{"compound": "carbon at the (10-13)[1-210] symmetric tilt grain boundary in hcp ruthenium", "system": "areal solute density 1/0.67 nm⁻²", "method": "PBEsol", "remark": "the same calculation in r2SCAN missed its lab check", "E_seg,min (from a bulk Ru interstitial site, negative if bound) [eV]": -1.43}